{"formula": "Cs3CuCoO4", "sg": "P-1", "xc": "r2SCAN", "atomic volume [Å³/atom]": 23.6}